Q: What does r2SCAN meta-GGA give for K3BrF6 [P21/c]?
A: The V/N is 19 Å³ per atom.

Q: What does r2SCAN meta-GGA give for Ga2MoZr2 [P4/mbm]?
A: The V/N is 18 Å³ per atom.

Task: estimate the r2SCAN meta-GGA result for Au6MnTi [C2/m].
Answer: V/N 17 Å³ per atom

Q: What does r2SCAN meta-GGA give for Ag2F5Sc [Pnma]?
A: The V/N is 13 Å³ per atom.